{"formula": "BeO", "sg": "P63mc", "case": "Ru migration by the interstitial mechanism, wurtzite, charge +1, unpaired electrons: 1", "xc": "HSE06", "migration barrier in the (0 0 1) plane [eV]": 1.25}